Calculated properties

compound & system & functional & remark & result \\
\hline
indium zinc oxide (amorphous, 5 In per 1 Zn) & Zn atom (bonded to 4 O at 1.93 to 2.04 Å), pristine structure from quench run 1 & r²SCAN & such values missed their lab check; a learned potential made the glass; the sign means little, as η is near 1 & ⁶⁷Zn quadrupole coupling constant (C_Q) 23.4 MHz; asymmetry parameter η of the electric field gradient tensor 0.94 \\
gallium zinc oxide (amorphous, 1 Ga per 1 Zn) & Zn atom (bonded to 3 O; to 4 O without the defect; 2.77 Å from the defect) at an O vacancy (charge +2; the missing O was bonded to 2 Ga and 2 Zn; nearest metals Ga at 1.8 Å, Ga at 2.4 Å, Zn at 2.5 Å, Zn at 2.8 Å and Zn at 2.8 Å) & r²SCAN & such values missed their lab check; a learned potential made the glass; includes a lasting rearrangement of the glass & ⁶⁷Zn quadrupole coupling constant (C_Q) 52.5 MHz; asymmetry parameter η of the electric field gradient tensor 0.44 \\
gallium zinc oxide (amorphous, 1 Ga per 2 Zn) & Zn atom (bonded to 4 O; 3.96 Å from the defect) at interstitial H (charge -1; as a hydroxyl; nearest metals Zn at 2.5 Å, Zn at 2.7 Å, Zn at 2.8 Å, Ga at 2.9 Å and Ga at 3.0 Å) & HSE06 on r²SCAN geometries & such values missed their lab check; a learned potential made the glass; it may ionize in a larger cell; metals trap two of the electrons, and in HSE06 such forms are almost never as stable as charge +1 & ⁶⁷Zn quadrupole coupling constant (C_Q) 19.3 MHz \\
InGaZnO4 (amorphous, low density, 5.24 g/cm³) & Zn atom (neighbours O at 1.86, 2.06 and 2.08 Å; H at 1.59 Å; nearest metal In at 2.96 Å; 1.59 Å from the defect) at interstitial H (charge -1; as H on metal; nearest metals Zn at 1.6 Å, Zn at 1.7 Å, In at 3.3 Å, Zn at 3.4 Å and Zn at 3.4 Å) & LAK on r²SCAN geometries & such values missed their lab check; a learned potential made the glass; usually not the lowest form at this charge; the sign means little, as η is near 1 & ⁶⁷Zn quadrupole coupling constant (C_Q) 25.8 MHz; asymmetry parameter η of the electric field gradient tensor 0.95 \\
indium zinc oxide (amorphous, 1 In per 3 Zn) & Zn atom (bonded to 4 O; 2.81 Å from the defect) at an O vacancy (charge +2; the missing O was bonded to 3 In and 1 Zn; nearest metals In at 2.0 Å, In at 2.2 Å, In at 2.6 Å, Zn at 2.8 Å and Zn at 2.9 Å) & HSE06 on r²SCAN geometries & such values missed their lab check; a learned potential made the glass; includes a lasting rearrangement of the glass & ⁶⁷Zn quadrupole coupling constant (C_Q) 13.2 MHz \\
a-In–Ga–Zn–O with cation ratio In:Ga:Zn = 4:1:1 & Zn atom (bonded to 5 O at 1.89 to 2.18 Å), pristine structure from quench run 3 & r²SCAN & such values missed their lab check; a learned potential made the glass & ⁶⁷Zn quadrupole coupling constant (C_Q) -16.0 MHz; asymmetry parameter η of the electric field gradient tensor 0.72 \\
gallium zinc oxide (amorphous, 2 Ga per 1 Zn) & Zn atom (bonded to 4 O; 4.00 Å from the defect) (the higher in coupling of 2 such) at an O vacancy (charge 0; the missing O was bonded to 3 Ga; nearest metals Ga at 1.4 Å, Ga at 1.6 Å, Ga at 2.3 Å, Ga at 3.4 Å and Zn at 3.4 Å) & HSE06 on r²SCAN geometries & such values missed their lab check; a learned potential made the glass & ⁶⁷Zn quadrupole coupling constant (C_Q) -12.1 MHz \\
a-In–Ga–Zn–O with cation ratio In:Ga:Zn = 1:1:4 & Zn atom (bonded to 4 O; 3.93 Å from the defect) at an O vacancy (charge 0; the missing O was bonded to 1 In, 1 Ga and 1 Zn; nearest metals Ga at 1.4 Å, Zn at 1.5 Å, In at 2.8 Å, Ga at 3.3 Å and Zn at 3.5 Å) & LAK on r²SCAN geometries & such values missed their lab check; a learned potential made the glass & ⁶⁷Zn quadrupole coupling constant (C_Q) 14.9 MHz \\
amorphous In-Ga-Zn oxide (In:Ga:Zn = 2:1:2) & Zn atom (bonded to 4 O; 3.67 Å from the defect) at an O vacancy holding one H (charge +1; as H on metal; the missing O was bonded to 2 In and 2 Zn; nearest metals Zn at 1.8 Å, Zn at 1.9 Å, In at 2.2 Å, In at 2.6 Å and Ga at 3.4 Å) & r²SCAN & such values missed their lab check; a learned potential made the glass & ⁶⁷Zn quadrupole coupling constant (C_Q) 30.5 MHz; asymmetry parameter η of the electric field gradient tensor 0.80 \\
amorphous In-Ga-Zn oxide (In:Ga:Zn = 1:3:6) & Zn atom (bonded to 4 O; 3.28 Å from the defect) at an O vacancy holding one H (charge +1; as H on metal; the missing O was bonded to 1 Ga and 3 Zn; nearest metals Zn at 1.8 Å, Zn at 1.9 Å, Zn at 2.3 Å, Ga at 2.8 Å and Zn at 3.3 Å) & r²SCAN & such values missed their lab check; a learned potential made the glass & ⁶⁷Zn quadrupole coupling constant (C_Q) -15.8 MHz; asymmetry parameter η of the electric field gradient tensor 0.72 \\
a-In–Ga–Zn–O with cation ratio In:Ga:Zn = 5:1:6 & Zn atom (bonded to 4 O at 1.88 to 2.04 Å), pristine structure from quench run 1 & r²SCAN with semicore states & such values missed their lab check; a learned potential made the glass; the sign means little, as η is near 1 & ⁶⁷Zn quadrupole coupling constant (C_Q) -19.9 MHz \\
gallium zinc oxide (amorphous, 1 Ga per 5 Zn) & Zn atom (bonded to 4 O; 3.49 Å from the defect) at an O vacancy holding one H (charge +1; as H on metal; the missing O was bonded to 1 Ga and 3 Zn; nearest metals Zn at 1.5 Å, Zn at 2.1 Å, Zn at 2.1 Å, Ga at 2.4 Å and Zn at 3.4 Å) & HSE06 on r²SCAN geometries & such values missed their lab check; a learned potential made the glass & ⁶⁷Zn quadrupole coupling constant (C_Q) 27.0 MHz \\
a-In–Ga–Zn–O with cation ratio In:Ga:Zn = 5:1:3 & Zn atom (bonded to 4 O; 3.56 Å from the defect) at interstitial H (charge +1; as a hydroxyl; nearest metals Zn at 2.2 Å, Ga at 2.5 Å, In at 2.7 Å, In at 2.7 Å and In at 2.7 Å) & HSE06 on r²SCAN geometries & such values missed their lab check; a learned potential made the glass; the structure isn't a minimum in HSE06 & ⁶⁷Zn quadrupole coupling constant (C_Q) 17.7 MHz \\
a-In–Ga–Zn–O with cation ratio In:Ga:Zn = 3:2:1 & Zn atom (bonded to 5 O; 3.88 Å from the defect) at an O vacancy holding one H (charge +1; as H on metal; the missing O was bonded to 3 In and 1 Ga; nearest metals In at 1.9 Å, In at 2.2 Å, In at 2.6 Å, Ga at 2.7 Å and In at 3.8 Å) & HSE06 on r²SCAN geometries & such values missed their lab check; a learned potential made the glass & ⁶⁷Zn quadrupole coupling constant (C_Q) -23.7 MHz \\
a-In–Ga–Zn–O with cation ratio In:Ga:Zn = 1:2:1 & Zn atom (neighbours O at 1.98, 1.99, 2.16, 2.22 and 2.34 Å; nearest metal Ga at 3.22 Å; 2.44 Å from the defect) at interstitial H (charge +1; as a hydroxyl; nearest metals Ga at 2.4 Å, Ga at 2.4 Å, Zn at 2.4 Å, Ga at 2.7 Å and Zn at 2.9 Å) & r²SCAN & such values missed their lab check; a learned potential made the glass & ⁶⁷Zn quadrupole coupling constant (C_Q) 19.7 MHz; asymmetry parameter η of the electric field gradient tensor 0.33 \\
a-In–Ga–Zn–O with cation ratio In:Ga:Zn = 4:2:3 & Zn atom (bonded to 4 O; 2.77 Å from the defect) at an O vacancy holding two H (charge +2; as one H on metal and a hydroxyl; the missing O was bonded to 3 In; nearest metals In at 2.1 Å, In at 2.5 Å, Zn at 2.8 Å, In at 2.9 Å and Zn at 3.4 Å) & HSE06 on r²SCAN geometries & such values missed their lab check; a learned potential made the glass & ⁶⁷Zn quadrupole coupling constant (C_Q) 30.1 MHz \\
indium zinc oxide (amorphous, 1 In per 5 Zn) & Zn atom (bonded to 4 O; to 5 O without the defect; 2.58 Å from the defect) at interstitial H (charge -1; as a hydroxyl; nearest metals Zn at 2.3 Å, Zn at 2.3 Å, Zn at 2.6 Å, Zn at 2.7 Å and Zn at 2.9 Å) & LAK on r²SCAN geometries & such values missed their lab check; a learned potential made the glass; it may ionize in a larger cell; metals trap two of the electrons, and in HSE06 such forms are almost never as stable as charge +1 & ⁶⁷Zn quadrupole coupling constant (C_Q) 12.1 MHz \\
amorphous In-Ga-Zn oxide (In:Ga:Zn = 1:3:2) & Zn atom (bonded to 4 O at 1.92 to 2.03 Å), defect-free, quenched sample 2 & r²SCAN & such values missed their lab check; a learned potential made the glass & ⁶⁷Zn quadrupole coupling constant (C_Q) 24.4 MHz; asymmetry parameter η of the electric field gradient tensor 0.21 \\
a-In–Ga–Zn–O with cation ratio In:Ga:Zn = 1:1:2 & Zn atom (bonded to 4 O; 3.85 Å from the defect) at an O vacancy holding two H (charge 0; as two H on metals; the missing O was bonded to 2 In and 2 Zn; nearest metals Zn at 2.1 Å, Zn at 2.2 Å, In at 2.2 Å, In at 2.5 Å and Zn at 3.5 Å) & LAK on r²SCAN geometries & such values missed their lab check; a learned potential made the glass & ⁶⁷Zn quadrupole coupling constant (C_Q) 19.2 MHz \\
amorphous In-Ga-Zn oxide (In:Ga:Zn = 2:1:1) & Zn atom (bonded to 4 O at 1.91 to 2.13 Å), defect-free, quenched sample 5 & LAK on r²SCAN geometries & such values missed their lab check; a learned potential made the glass & ⁶⁷Zn quadrupole coupling constant (C_Q) 28.6 MHz \\
amorphous In-Ga-Zn oxide (In:Ga:Zn = 2:1:3) & Zn atom (bonded to 4 O; 3.69 Å from the defect) at an O vacancy holding one H (charge +1; as H on metal; the missing O was bonded to 2 In, 1 Ga and 1 Zn; nearest metals In at 2.1 Å, In at 2.3 Å, Ga at 2.3 Å, Zn at 3.0 Å and Zn at 3.4 Å) & r²SCAN & such values missed their lab check; a learned potential made the glass; the sign means little, as η is near 1 & ⁶⁷Zn quadrupole coupling constant (C_Q) 13.0 MHz; asymmetry parameter η of the electric field gradient tensor 0.95 \\
amorphous In-Ga-Zn oxide (In:Ga:Zn = 3:1:2) & Zn atom (bonded to 4 O; to 5 O without the defect; 2.59 Å from the defect) at an O vacancy (charge 0; the missing O was bonded to 1 In, 1 Ga and 2 Zn; nearest metals In at 1.4 Å, Zn at 1.8 Å, Zn at 2.6 Å, Ga at 3.0 Å and Ga at 3.6 Å) & HSE06 on r²SCAN geometries & such values missed their lab check; a learned potential made the glass & ⁶⁷Zn quadrupole coupling constant (C_Q) -12.7 MHz \\